Computed values

formula, case, theory, remark, distance of closest approach (at 1000 eV) [Å], distance of closest approach (at 3000 eV) [Å]
an isolated pair of neutral P and Ni atoms, "lowest electronic state found, head-on collision, by centre-of-mass energy", scalar-relativistic PBE0, not checked against measurements, 0.4656, 0.3116